First-principles data

formula  symmetry  functional  result  experiment
Ga(NH<sub>3</sub>)<sub>2</sub>F<sub>3</sub>  C2/m, No. 12  optB86b-vdW  density 2.69 g/cm³; energy above competing phases -2 meV/atom  -
NaLiZnO<sub>2</sub>  P3m1, No. 156  DFT-r2SCAN  density 3.95 g/cm³; energy above competing phases -11 meV/atom; cohesive energy 3.68 eV/atom  -
SrPt<sub>3</sub>P  P4/nmm, No. 129  DFT-r2SCAN  density 12.68 g/cm³; energy above competing phases -48 meV/atom; states at Fermi level 0.45 per eV per atom  -
Bi3Se4  R-3m  r2SCAN+rVV10  density 7.69 g/cm³; energy above competing phases 76 meV/atom; cohesive energy 2.98 eV/atom; states at Fermi level 0.37 per eV per atom  -
NaAlSi<sub>3</sub>O<sub>8</sub>  C2, No. 5  DFT-r2SCAN  density 2.35 g/cm³; energy above competing phases 21 meV/atom; cohesive energy 6.18 eV/atom  NaAlSi3O8 (albite, P-1): density = 2.62 g/cm³ (298 K)
Y<sub>2</sub>NiC<sub>2</sub>  I4/mmm, No. 139  DFT-r2SCAN  density 5.47 g/cm³; energy above competing phases 137 meV/atom; cohesive energy 5.96 eV/atom; states at Fermi level 0.25 per eV per atom  -
Ac3RuIr2Sn3  P-62m  BEEF-vdW  density 11.11 g/cm³; states at Fermi level 0.68 per eV per atom  -
K<sub>3</sub>Y(BO<sub>3</sub>)<sub>2</sub>  P-3m1, No. 164  DFT-r2SCAN  density 2.99 g/cm³; energy above competing phases 6 meV/atom; cohesive energy 5.70 eV/atom  -
K<sub>2</sub>Mo<sub>4</sub>O<sub>13</sub>  P6, No. 168  DFT-r2SCAN  density 3.99 g/cm³; energy above competing phases 29 meV/atom; cohesive energy 5.38 eV/atom  -
BaIrP  P2<sub>1</sub>3, No. 198  DFT-r2SCAN  density 8.71 g/cm³; energy above competing phases 19 meV/atom; cohesive energy 5.27 eV/atom; states at Fermi level 0.28 per eV per atom  -
chalcopyrite BeCN<sub>2</sub>  I-42d, No. 122  DFT-r2SCAN  density 3.34 g/cm³; cohesive energy 5.71 eV/atom  -
UBC (uranium borocarbide)  Cmcm, No. 63  DFT-r2SCAN  density 11.88 g/cm³; energy above competing phases -41 meV/atom; cohesive energy 6.94 eV/atom; states at Fermi level 0.54 per eV per atom  -
rock-salt copper iodide  -  DFT-r2SCAN  density 6.78 g/cm³; energy above competing phases 249 meV/atom; cohesive energy 2.54 eV/atom  CuI (F-43m): cohesive energy = 2.65 eV per atom; CuI (cubic, F-43m): density = 5.67 g/cm³ (298 K)
MgTi5N6  C2/m  DFT-r2SCAN  density 5.07 g/cm³; energy above competing phases -8 meV/atom; cohesive energy 6.32 eV/atom; states at Fermi level 0.34 per eV per atom  -
Cs3Tl5  Cmcm  r2SCAN+rVV10  density 6.56 g/cm³; energy above competing phases 121 meV/atom; cohesive energy 1.84 eV/atom; states at Fermi level 0.59 per eV per atom  -
Rb<sub>4</sub>ZnO<sub>3</sub>  P-1, No. 2  r2SCAN+rVV10  density 4.33 g/cm³; energy above competing phases -19 meV/atom; cohesive energy 3.07 eV/atom  -